Calculated properties

LiMnBi [P4/nmm]
functional: PBEsol+DMFT
computed band gap: 0.68 eV

ReMoP2 [P63/mmc]
functional: LDA (VWN)
density of states within about 0.2 eV of the Fermi level: 0.396 states/eV per atom

PbSe [Pm-3m]
functional: RPA@r²SCAN
formation energy: -0.41 eV/atom
measured: PbSe (Fm-3m): formation enthalpy = -102.93 kJ/mol

LiAlSe2 [I-42d]
functional: PBEsol
elastic constant C13: 35.13 GPa
elastic constant C33: 51.72 GPa
elastic constant C44: 26.52 GPa
Poisson's ratio (Hill average): 0.313
longitudinal speed of sound in a polycrystal: 4.227 km/s
transverse speed of sound in a polycrystal: 2.207 km/s

trigonal Ta₃MoN₂ [P3m1], +1.5% (0001) biaxial strain
functional: r²SCAN+SOC
volume: 13.2 Å³/atom

PbSi2Ge3 [C222]
functional: PET-MAD-S 1.6 (machine-learned potential)
shear modulus (Hill average): 34.99 GPa
Young's modulus (Hill average): 88.71 GPa
highest zone-centre vibration of the computed cell: 380.2 cm⁻¹
energy relative to the C2221 order: 15.93 meV/atom
Poisson's ratio (Hill average): 0.268
longitudinal speed of sound in a polycrystal: 4.499 km/s

tetragonal NiPt₃ [P4/nmm]
functional: PBEsol
density: 19.23 g/cm³
mean distance to the nearest neighbour: 2.616 Å
lattice constant a: 2.738 Å
lattice constant c: 14.84 Å
mean distance from the Ni site to its 12 nearest neighbours: 2.576 Å

tetragonal Ca₂CdPt₄Ge₃ [P4̄m2]
functional: HISS
density of states within about 0.2 eV of the Fermi level: 0.373 states/eV per atom

cinnabar-type mercury oxide
functional: r²SCAN+D3(BJ)
remark: doubtful: two programs disagree under rev-vdW-DF2
computed smallest direct gap: 1.546 eV

Sc3S [Cmcm], +1.5% uniaxial strain along [010]
functional: PBEsol
computed band gap: 0.00 eV

rhombohedral Po₃P₂ [R3̄m]
functional: HSE06+D3(BJ)
remark: doubtful: it includes the strain energy of another functional's geometry
formation energy: 0.28 eV/atom

rhombohedral La₂ZnPtO₆ [R3̄]
functional: PBEsol
lowest optical phonon at the zone centre (negative if imaginary): 45.05 cm⁻¹

trigonal CsKTeF₆ [P312], [0001], [112̄0] shear strain component = +2.4%
functional: HSE06
computed smallest direct gap: 5.419 eV
median energy of the optical transitions: 12.04 eV
energy relative to the unstrained cell: 0.133 meV/atom
shear stress: 0.125 GPa

Zn2Cd6S7Se [P3m1]
functional: SevenNet-0 (machine-learned potential)
elastic constant C44: 14.16 GPa
Poisson's ratio (Hill average): 0.364
longitudinal speed of sound in a polycrystal: 4.059 km/s
transverse speed of sound in a polycrystal: 1.878 km/s
elastic Debye temperature: 215.1 K

monoclinic C₅FeO₅ [C2/c]
functional: LDA+U
remark: doubtful
hole mass (harmonic mean over directions): 6.047 m_e

trigonal PbCd₂Se₂Te [P3m1]
functional: SCAN+rVV10
volume: 26.1 Å³/atom

V4Cu [Fmmm], at 12 GPa
functional: r²SCAN
density of states within about 0.2 eV of the Fermi level: 1.009 states/eV per atom
shear modulus (Hill average): 63.83 GPa
Young's modulus (Hill average): 175.5 GPa
Poisson's ratio (Hill average): 0.375
longitudinal speed of sound in a polycrystal: 6.604 km/s
transverse speed of sound in a polycrystal: 2.954 km/s

rhombohedral Be₂Zn₅S₇ [R3m]
functional: r²SCAN
bulk modulus: 82 GPa

trigonal Ba₃OS₂ [P3̄m1], ordering with P3m1 symmetry, 33% of pairs unlike
functional: r²SCAN
volume: 28.7 Å³/atom

hexagonal CrSn₂ [P6₂22]
functional: PBEsol
net magnetic moment: 0.81 μB/atom

orthorhombic PtCo₂PdNi₄ [Pmmm], uniaxially strained by -1% along [100]
functional: r²SCAN
remark: doubtful: the cells may be in different spin or electronic states, so their differences needn't come from the stated change
density of states within about 0.2 eV of the Fermi level: 0.987 states/eV per atom
spin polarisation near the Fermi level: -73.39 %
largest spin moment on one atom: 2.080 μB

tetragonal Sc₆Ru₄FeCo [P4/mmm], +3% [100] uniaxial strain, lateral dimensions fixed
functional: PBEsol
mean distance to the nearest neighbour: 2.738 Å
shortest distance from Ru to its first shell of neighbours: 2.718 Å
longest distance from Ru to its first shell of neighbours: 3.243 Å

Sn2S3Se [C2/m]
functional: rMS-RPBEl
computed band gap: 0.98 eV

orthorhombic Hf₃Co₂Ru₂Si₅ [Pmm2]
functional: BEEF-vdW
volume: 16.3 Å³/atom

SrMgTi2N4 [P4mm]
functional: HSE06
volume: 13.3 Å³/atom

LaMo2SiGeC [P4mm]
functional: WC
computed band gap: 0.00 eV

tetragonal ordered GaP₀.₂₅As₀.₂₅Sb₀.₅ [I4̄2m]
functional: PET-OMat-S (machine-learned potential)
volume: 26.0 Å³/atom

NiPt3Si8 [Pm-3m], +1.2% biaxial strain in the (110) plane
functional: AM05
volume: 15.2 Å³/atom

orthorhombic strontium hafnium oxide (SrHfO₃) [Cmcm], uniaxially strained by +2% along [100]
functional: r²SCAN
hole mass (harmonic mean over directions): 2.419 m_e
energy relative to the unstrained cell: 1.900 meV/atom
uniaxial stress, positive in tension: 1.590 GPa

hexagonal Mg₄IrAuIn₂ [P6̄m2]
functional: PBEsol
remark: without LO-TO splitting
highest zone-center phonon frequency: 298 cm-1

monoclinic GeIBr₂ [C2/m], external pressure of 3 GPa
functional: HSE06+D3
computed band gap: 2.98 eV

CaGeS2O8 [R-3m]
functional: HSE06
density: 3.383 g/cm³
mean distance to the nearest neighbour: 1.612 Å
lattice constant a: 5.520 Å
lattice constant c: 17.01 Å
mean distance from the Ca site to its 14 nearest neighbours: 2.976 Å